With r²SCAN, we obtain for P-3m1 Pt2Al3(01-12) with a flat, clean surface (151 Å² surface cell) an outermost interlayer spacing change (+ expansion, − contraction) of -2.2 %.
Calculations on *RuF₅ + *Al → *RuF₄ + *AlF on Ru(0001) with RPBE//rev-vdW-DF2 (remark: this method puts whole depositions too far uphill) yield a reaction energy with each species adsorbed separately of -2.16 eV.
With r²SCAN, we obtain for substitutional W on the Ru site at the Σ3 (112)[1-10] symmetric tilt grain boundary of CsCl-type RuAl (one solute atom per 0.87 nm²) (remark: not checked against measurements; the host has moments that may be an artifact) an E_seg at the most stable segregation site, relative to a substitutional site in bulk RuAl (negative if bound) of -0.70 eV.
Calculations on platinum substituting for indium in ZnInGaO₄ (No. 160) (ordered model, charge +1, no free-carrier scattering, 1e20 defects/cm³) with HSE06 (partly with r2SCAN force constants) + T-matrix and Boltzmann transport (remark: the same calculation in r2SCAN missed its lab check on dopants that give free carriers; the real, disordered material conducts heat much less well) yield a mean rate of pure mass-difference scattering of phonons by defects at 0.5 THz of 0.0073 ns⁻¹, a mean rate of pure mass-difference scattering of phonons by defects at 1 THz of 0.13 ns⁻¹, a mean rate of pure mass-difference scattering of phonons by defects at 1.5 THz of 0.91 ns⁻¹, a mean rate of pure mass-difference scattering of phonons by defects at 2 THz of 7.7 ns⁻¹, a mean rate of pure mass-difference scattering of phonons by defects at 3 THz of 17 ns⁻¹ and a mean rate of pure mass-difference scattering of phonons by defects at 4 THz of 32 ns⁻¹.
With r2SCAN+rVV10, we obtain for the reaction N (adatom) + As (top layer) → N (top layer) + As (adatom) (an adatom's exchange into the top layer) on clean Si(001)-2×1 terminated by a monolayer of As (2.36 nm² cell) a zero-point correction to the activation barrier (from an intermediate) of -0.02 eV and a zero-point correction to ΔE_rxn of 0.02 eV.
Calculations on an O vacancy holding two H in amorphous In-Ga oxide (In:Ga = 1:2) (mean over sites) with DD-PBE0 (remark: a learned potential made the glass; not checked against measurements; a larger cell would probably lower r2SCAN's barrier at some sites) yield a H₂ formation barrier from two metal-bound H (lowest single hop, charge state 0) of 1.99 eV and a lowest single-step barrier from two metal-bound H atoms to one metal-bound H and a hydroxyl in charge state 0 of 1.35 eV.
With r2SCAN + transition-state theory with a kT/h prefactor, we obtain for a Si dangling bond (three Si back bonds) near the interface of HfO₂/SiO₂/Si(001) (0.4 Å into the Si from interface 1, the upper (001) face of Si against SiO2, total charge 0, reaction: Si-H → bare Si + H in a nearby bond) (remark: one path at one site in one model; the same calculation in HSE06 missed its lab check) a log10 of the ZPE-corrected forward rate constant in s⁻¹ at 125 °C of -17.0 and a log10 of the ZPE-corrected forward rate constant in s⁻¹ at 400 °C of -4.5.
Calculations on a C atom (in CH3; bonded to 3 H, and to 3 Mo of the surface) of reacted AlMe3 (split into C2H6Al (on O) and CH3 (on Mo)) on Mo(110) with one threefold-site O atom per two top-layer Mo atoms (2×1 periodicity) (coverage 0.89 per nm²) with RPBE ΔSCF on r2SCAN+rVV10 geometries (remark: not checked against measurements; other products may be lower) yield a C 1s XPS chemical shift vs. gas-phase Al(CH3)3 (its C bonded to 3 H and Al), corrected by adding the work function of the surface without the adsorbate of -0.74 eV.